crystal, space group, case, functional, work function Φ [eV]
AlMn3 (100) surface, I4/mmm, -, DFT (r2SCAN), 4.46
NiB4 (10-11) surface, R-3m, non-spin-polarized, DFT (r2SCAN), 5.75
Zr3KO2N2 (0001) surface, P-3m1, -, DFT (r2SCAN), 2.45
Hf12N13, I4/m, (150) surface, DFT (r2SCAN), 2.11
Mg3Si2 (201) surface, P4/mbm, -, DFT (r2SCAN), 3.82
MgNiGa, P4/nmm, (001) surface, DFT (r2SCAN), 3.15
Y2Zn, Pnma, (110) surface, DFT (r2SCAN), 3.15
hexagonal Laves phase Co3Mn2Ge (10-10) surface, -, -, DFT (r2SCAN), 4.43